GGA-PBEsol gives tetragonal CuNiNaP2 (I-4m2) a resistivity of a square wire of width 8 nm at 300 K of 22.7 μΩ·cm. GGA-PBEsol predicts that LaRu2GeSi (I4mm) has a resistivity of a square wire of width 8 nm at 300 K of 18.5 μΩ·cm. GGA-PBEsol gives trigonal In3Pt2 (P-3m1) a resistivity of a square wire of width 8 nm at 300 K of 24.0 μΩ·cm. GGA-PBEsol gives cubic AlRh2Li (Fm-3m) a resistivity of a square wire of width 8 nm at 300 K of 14.8 μΩ·cm. GGA-PBEsol gives trigonal Y2NH2 (P-3m1) a resistivity of a square wire of width 8 nm at 300 K of 41.5 μΩ·cm. GGA-PBEsol gives orthorhombic Ga2PdY (Cmcm) a resistivity of a square wire of width 8 nm at 300 K of 38.7 μΩ·cm. GGA-PBEsol gives orthorhombic ReMoB (Fmmm) a resistivity of a square wire of width 8 nm at 300 K of 18.2 μΩ·cm. GGA-PBEsol gives cubic GaIr2Mg (Fm-3m) a resistivity of a square wire of width 8 nm at 300 K of 12.4 μΩ·cm. GGA-PBEsol gives LiMgCuBe3 (R3m) a resistivity of a square wire of width 8 nm at 300 K of 20.6 μΩ·cm. GGA-PBEsol predicts that La2Ni2I (P21/m) has a resistivity of a square wire of width 8 nm at 300 K of 116.5 μΩ·cm. GGA-PBEsol predicts that tetragonal IrY2H2 (I4/mmm) has a resistivity of a square wire of width 8 nm at 300 K of 13.2 μΩ·cm. GGA-PBEsol predicts that β-ZrSi (Cmcm) has a resistivity of a square wire of width 8 nm at 300 K of 33.2 μΩ·cm. GGA-PBEsol predicts that tetragonal Ni2ZrSi2 (I4/mmm) has a resistivity of a square wire of width 8 nm at 300 K of 16.6 μΩ·cm. GGA-PBEsol gives tetragonal ScSiS (P4/nmm) a resistivity of a square wire of width 8 nm at 300 K of 23.8 μΩ·cm. GGA-PBEsol predicts that SrRu2P2 (I4/mmm) has a resistivity of a square wire of width 8 nm at 300 K of 40.2 μΩ·cm. GGA-PBEsol gives tetragonal CoLiSi4 (I4/mcm) a resistivity of a square wire of width 8 nm at 300 K of 13.9 μΩ·cm. GGA-PBEsol gives tetragonal LuSiS (P4/nmm) a resistivity of a square wire of width 8 nm at 300 K of 26.2 μΩ·cm. GGA-PBEsol predicts that osbornite (TiN) has a resistivity of a square wire of width 8 nm at 300 K of 18.4 μΩ·cm. GGA-PBEsol predicts that Pd4Cu3Zn (Im-3m) has a resistivity of a square wire of width 8 nm at 300 K of 26.7 μΩ·cm. GGA-PBEsol predicts that CeNi4Si (Cmmm) has a resistivity of a square wire of width 8 nm at 300 K of 24.4 μΩ·cm. GGA-PBEsol predicts that CoBe3Zn2 (R-3m) has a resistivity of a square wire of width 8 nm at 300 K of 18.5 μΩ·cm. GGA-PBEsol predicts that cubic Pd3Ac (Pm-3m) has a resistivity of a square wire of width 8 nm at 300 K of 18.9 μΩ·cm.